Compound; Space group; System; Functional; Remark; Result
α-Al₂O₃; -; Ge atom occupying an Al lattice site complexed with an O monovacancy (GeAl–VO), total magnetic moment 0 μB for q = +3 and 1 μB for q = +2, metastable configuration at q = +2; DD-r²SCAN; "one charge is never the lowest (negative U); the pair isn't bound at some charges; such values missed their lab check"; "vertical optical emission energy, conduction band to defect, charge +3 before capture 4.58 eV; vertical absorption energy for exciting an electron from the defect at charge +2 to the conduction band 7.99 eV; vertical emission energy for radiative hole capture at charge state +2 2.16 eV; vertical absorption energy for exciting a valence band electron to the defect at charge +3 5.57 eV"
2H-WS₂ (P63/mmc) containing 2.3×10²¹ cm⁻³ substitutional Cl_S defects (6.25% of S sites); -; 3D bulk layered phase, charge-neutral ordered dopants, undoped r2SCAN+rVV10 cell, 3m dopant site; r²SCAN on r²SCAN+rVV10 geometries; "not checked against measurements; another form is close in energy, and other methods may prefer it"; SOC-induced change in EF − E_CBM (undoped host, rigid-band approximation, same electron concentration) -0.013 eV
α-quartz O₂Si; No. 154; Tc atom occupying a Si lattice site (TcSi), charge +1, spin 1, about C2 symmetry, nucleus: O with 1 Si at 1.66 Å and 1 Tc at 1.80 Å, 1.8 Å from the atom with the most spin, mean of 2 alike; HSE; -; "smallest-magnitude principal value of the ¹⁷O hyperfine tensor 6.38 MHz; ¹⁷O A-tensor eigenvalue of intermediate magnitude -9.42 MHz; principal component of A(¹⁷O) with the largest absolute value -15.8 MHz; A_iso^core(¹⁷O) 8.39 MHz"
TiSi₂(131) surface step SiClI(ad) → SiI(ad) + Cl(ad) (Strukturbericht C54, Si/Ti-terminated, cell edges a < b < c); -; -; r²SCAN+rVV10//rev-vdW-DF2; not checked against measurements; reaction energy with each species adsorbed separately -0.49 eV
amorphous InGaZnO4; -; "O atom (bonded to 1 Ga and 2 Zn; to 1 In, 1 Ga and 1 Zn without the defect; 2.12 Å from the defect) at an O vacancy (charge +2; the missing O was bonded to 1 In and 2 Zn; nearest metals Zn at 2.0 Å, In at 2.2 Å, Zn at 2.4 Å, Ga at 2.7 Å and Ga at 2.7 Å)"; HSE06 on r²SCAN geometries; "such values missed their lab check; a learned potential made the glass"; C_Q(¹⁷O) 5.67 MHz
In-for-As substitution near the interface of HfO₂ with In-terminated InAs(001); -; 1.1 Å into the InAs from interface 2, the lower cation-terminated (001) face of InAs against HfO2, at a site bonded to 4 In; r²SCAN; "one site in one model; one charge is only metastable; includes a wider rearrangement of the stack; not converged with the cell's size; the same calculation in HSE06 missed its lab check"; "Et − Ev (+4/+3), InAs 0.46 eV; Et − Ev (+4/+2), InAs 0.09 eV; Et − Ev (+3/+2), InAs -0.28 eV; Et − Ev (+2/0), InAs 0.21 eV"
volume diffusion of Nb in fcc Ir; -; -; GGA-PBEsol; the same calculation in r2SCAN missed its lab check; Em of the substitutional Nb–Ir vacancy pair 2.93 eV
GaSb (F-43m) at 6.25% S occupancy of the Sb site (1.1×10²¹ S atoms per cm³); -; neutral dopant repeated periodically, cell clamped at the dopant-free r2SCAN+rVV10 lattice, SO coupling ignored; TASK on r²SCAN geometries; not checked against measurements; electron–dopant coupling strength (RMS matrix element × cell volume, Δk = 1.03 Å⁻¹, 0.17 eV from the CB edge) 96 eV Å³
short-circuited Pt(001)/BaTiO₃(001)/Pt(001) capacitor with a tetragonal P4mm film; -; film of 17 cation planes ending in BaO, fcc Pt taking the film's in-plane lattice, abrupt single-domain model, one complete Pb layer replacing the outermost cations at the top interface, top interface at the head of P; LDA on r²SCAN+rVV10 geometries; the same calculation in HSE06 missed its lab check; "Φn (P pointing away from the interface) 0.47 eV; conduction-band offset from the electrode Fermi level (P toward the interface) 0.36 eV; hole barrier height for polarization directed away from the interface 1.31 eV; Φp (P pointing toward the interface) 1.41 eV"
tetragonal (P42/nmc) HfO2 with La on 6.25% of the cation sites and H on 3.12% of the anion sites; -; stress-free, one quasi-random Hf30La2O62H2 cell; r²SCAN+rVV10; "not checked against measurements; the tetragonal cell is distorted, and is tetragonal only on average"; mean electronic dielectric constant 4.77
6-fold site of α-AlF₃(011̄2); -; ligand transfer F* + SnCl4 → Cl* + SnFCl3, which hands Cl to a top Al atom (originally bonded to 6 F), simulation cell with a 1.92 nm² cross-section parallel to the surface; RPBE//r²SCAN+rVV10; "r2SCAN+rVV10 missed its lab check on barriers; a higher saddle may lie on the way; a lower path may exist; the saddle may be that of another motion"; "intrinsic barrier from the adsorbed state 0.84 eV; TS energy relative to separated reactants 1.02 eV; reverse activation energy from the adsorbed products 0.97 eV; overall barrier height with desorption, max(Ej − Ei) for state j after state i 1.02 eV"
uptake of one C₇H₆O₃ molecule by [WO₂(OH)₂(H₂O)₂](aq) to produce [WO(C₇H₄O₃)(OH)₂(H₂O)](aq) with loss of 2 H₂O; -; ligand, in any protonation state: salicylate; ωB97M-V/SMD//B3LYP-D4 with 12 explicit outer waters; not checked against measurements, and ωB97M-V/SMD's mean absolute error on binding constants is 2.5 log units; "log Keq at 25 °C 2.3; ΔrG⦵(25 °C) -13.3 kJ mol⁻¹"
amorphous In-Ga oxide (In:Ga = 1:2); -; "O atom (bonded to 1 In and 2 Ga; 2.91 Å from the defect) at an O vacancy with one H 3.4 Å away (charge +1; as H on metal; the missing O was bonded to 1 In and 3 Ga; the metals nearest to the vacant site are Ga at 1.8 Å, Ga at 2.0 Å, Ga at 2.2 Å, In at 2.7 Å and Ga at 3.3 Å)"; HSE06 on r²SCAN geometries; "such values missed their lab check; a learned potential made the glass"; C_Q(¹⁷O) 6.52 MHz
F₂Sr; No. 225; cleavage on the (111) plane, fluorite structure, cleaved between atomic layers 1.67 Å apart, both surfaces F-terminated; r²SCAN; on a k-mesh that may miss the band edges; "computed Eg (rigid opening δ = 0.15 Å) 7.54 eV; computed Eg (rigid opening δ = 0.3 Å) 7.47 eV; computed Eg (rigid opening δ = 0.41 Å) 7.41 eV; computed Eg (rigid opening δ = 0.45 Å) 7.39 eV; computed Eg (rigid opening δ = 0.6 Å) 7.30 eV; computed Eg (rigid opening δ = 0.8 Å) 7.19 eV"
BN; No. 216; Fe atom occupying a B lattice site (FeB), charge -1, spin 2, about D2d symmetry, nucleus: Fe with 4 N at 1.84 Å, part of the defect and with the most spin; PBEsol on HSE06 geometries; not a gapped ground state in this method; N↑ − N↓ in the atom's Voronoi cell 3.021 electrons
Ru(CO)₅ on Al-terminated RuAl(100) with 3.1 preadsorbed CH₃CH(CH₂)CH₃ per nm²; -; 1.61 nm² of surface per periodic cell; rev-vdW-DF2; -; "net atoms-in-molecules (AIM) charge of the adsorbate -3.95 e; change in work function due to adsorption 0.51 eV; highest harmonic wavenumber of the adsorbate 2031 1/cm"